Compound	Space group	Functional	Result
rhombohedral BaPb(CN2)2	R-3m, rhombohedral	DFT (r2SCAN)	bulk modulus 57 GPa
WXe2Cl6	Fm-3m	r2SCAN+rVV10	density 3.53 g/cm³; energy above competing phases 25 meV/atom; cohesive energy 2.69 eV/atom